Calculated properties

| Crystal | Space group | Case | Functional | Remark | Result |
|---|---|---|---|---|---|
| GaSb (space group F-43m) doped with C to 1.1×10²¹ cm⁻³ (6.25% substitution of Sb) | - | non-SOC calculation, ordered array of charge-neutral dopants, undoped r2SCAN+rVV10 cell parameters | LAK on r2SCAN geometries | not checked against measurements | v_doped/v_undoped (band velocity at the Fermi surface, supercell folding corrected) 0.94; Bloch spectral weight of the unfolded band at the Fermi level EF 85 %; relative C weight in the band's Fermi-surface states 1.2 %; band weight on replaced host atom (undoped, at FS) 4.7 % |
| SiC | P63mc | F on C's site at the C core of the Frank partial of vacancy type, 4H polytype, Burgers vector 1/4[0001], line along ⟨11-20⟩, fault plane (0001), lowest core structure found, one defect per 12.3 Å of line | dielectric-dependent r2SCAN hybrid on r2SCAN geometries | the same calculation in r2SCAN missed its lab check in Si | dislocation binding energy of the defect with charge +1, positive if attractive 4.30 eV |
| bare Co(0001) | - | C atom (bonded to H and 2 N; C-N 1.33 to 1.35 Å) of intact adsorbed 1,2,4-triazole, coverage 1.19 per nm² | r2SCAN ΔSCF on r2SCAN+rVV10 geometries | not checked against measurements | core-level C 1s binding-energy shift (relative to C bonded to H and 2 N in gaseous triazole, 1.32 and 1.36 Å from its heavy neighbours, after adding the adsorbate-free surface's work function) -1.26 eV; initial-state part of the C 1s shift (relative to C bonded to H and 2 N in gaseous triazole, 1.32 and 1.36 Å from its heavy neighbours, after adding the adsorbate-free surface's work function) 1.64 eV; final-state (screening) part of the C 1s shift (relative to C bonded to H and 2 N in gaseous triazole, 1.32 and 1.36 Å from its heavy neighbours, after adding the adsorbate-free surface's work function) -2.90 eV |
| ScCl₂(H₂O)-NHSc(OH)₂(H₂O) cluster model of ScN at the first transition state of scandium–nitrogen bond scission by HF₂⁻ in water | - | 3 further explicit waters, etchant at 1 mol/L, a path on which the metal first binds the new group; at this point: Sc-F forms | ωB97M-V/SMD//B3LYP-D4 | - | Wiberg bond order between the central Sc and the leaving N 0.45; intrinsic atomic orbital (IAO) charge on the Sc center 1.19 e; leaving-nitrogen IAO charge -1.01 e; Wiberg bond index of the forming Sc–F bond 0.13 |
| reaction Al(CH3CH(CH2)CH3)3* → Al(CH3CH(CH2)CH3)2* + CH3CH(CH2)CH3* on Al/Cu-terminated θ-CuAl2(101) | - | - | harmonic transition-state theory on optB88-vdW//rev-vdW-DF2 | the same calculation in rev-vdW-DF2 missed its lab check on barriers | log10 of the forward rate constant in s⁻¹ at 200 °C 10.8; log10 of the forward rate constant in s⁻¹ at 300 °C 10.9; log10 of the forward rate constant in s⁻¹ at 400 °C 11.1; log10 of the site-normalized backward rate constant in s⁻¹ at unit coverages, 300 °C 5.9; base-10 logarithm of the reactive sticking coefficient at 300 °C 0.0 |
| the reaction Al(N(CH3)2)2(hfac)* → Al(N(CH3)2)(hfac)* + N(CH3)2* on Al/Cu-terminated η2-CuAl(001) (axes b < c < a) | - | hfac: hexafluoroacetylacetonate | optB88-vdW//rev-vdW-DF2 | the same calculation in rev-vdW-DF2 missed its lab check | forward barrier Ea,fwd, referenced to the adsorbed reactant 0.60 eV; transition-state energy referenced to the vapour-phase reactant -3.51 eV |
| Y,P co-doped antipolar orthorhombic Pbca HfO₂ with 3.12% Y and 3.12% P on the cation sites | - | no applied stress, one SQS realization with cell contents Hf₃₀YPO₆₄ | HSE06 on r2SCAN+rVV10 geometries | not checked against measurements | calculated E_gap (counting any defect levels) 5.72 eV |
| amorphous mixed oxide of indium, gallium and zinc in the atomic proportions 5:1:6 | - | In atom (bonded to 6 O at 2.10 to 2.25 Å), defect-free quenched configuration #6 | r2SCAN | such values missed their lab check, which had only other elements; a learned potential made the glass; the sign means little, as η is near 1 | C_Q(¹¹⁵In) -138 MHz; asymmetry ηQ of the quadrupole coupling tensor 1 |